Computed values

Al vacancy in the near-interface region of SiO₂ on polar-face Al₀.₂₅Ga₀.₇₅N, interface 1, metal-polar (0001) surface of Al₀.₂₅Ga₀.₇₅N adjoining SiO₂: site 3.1 Å within Al₀.₂₅Ga₀.₇₅N, bonded to 4 N | DFT-HSE06 (remark: one site in one model; a metastable level; the defect moves or rebonds away from this site; not converged with the cell's size; this method missed its lab check) | trap energy ET − EV for the +3/+2 transition, with respect to the Al₀.₂₅Ga₀.₇₅N valence band: 1.24 eV | distance below the Al₀.₂₅Ga₀.₇₅N CBM of the Fermi level at which charge states +3 and +2 have equal formation energy: 2.48 eV | thermodynamic charge-state transition energy (+3/+2) measured from the valence band top of amorphous SiO₂: 2.17 eV | CTL (+3/+2) depth below the a-SiO₂ CBM: 5.30 eV
an O vacancy near the interface of Al2O3 on Al0.25Ga0.75N(0001), 3.1 Å into the amorphous Al2O3 from interface 1, the Ga face, (0001), of Al0.25Ga0.75N against Al2O3, at a site bonded to 3 Al | DFT-HSE06 (remark: one site in one model; a metastable level; this method missed its lab check) | trap energy ET − EV for the +1/0 transition, with respect to the Al₀.₂₅Ga₀.₇₅N valence band: 2.64 eV | distance below the Al₀.₂₅Ga₀.₇₅N CBM of the Fermi level at which charge states +1 and 0 have equal formation energy: 1.08 eV | thermodynamic charge-state transition energy (+1/0) measured from the valence band top of amorphous Al₂O₃: 3.11 eV | CTL (+1/0) depth below the a-Al₂O₃ CBM: 2.33 eV
V_N–F complex near the Si₃N₄/polar Al₀.₂₅Ga₀.₇₅N interface, 1.2 Å on the a-Si₃N₄ side of interface 1, Al₀.₂₅Ga₀.₇₅N(0001) metal face | DFT-HSE06 (remark: one site in one model; a metastable level; this method missed its lab check) | trap energy ET − EV for the +2/+1 transition, with respect to the Al₀.₂₅Ga₀.₇₅N valence band: 2.82 eV | trap energy ET − EV for the +1/0 transition, with respect to the Al₀.₂₅Ga₀.₇₅N valence band: 2.15 eV
vacant Ga site near the interface of pseudomorphic Al₀.₂₅Ga₀.₇₅N on GaN(0001), 6.2 Å into the GaN from interface 1 (Ga-face (0001) GaN against Al₀.₂₅Ga₀.₇₅N), site bonded to 4 N | DFT-HSE06 (remark: one site in one model; the defect moves or rebonds away from this site; this method missed its lab check) | trap energy ET − EV for the +3/0 transition, with respect to the Al₀.₂₅Ga₀.₇₅N valence band: 1.13 eV | distance below the Al₀.₂₅Ga₀.₇₅N CBM of the Fermi level at which charge states +3 and 0 have equal formation energy: 2.59 eV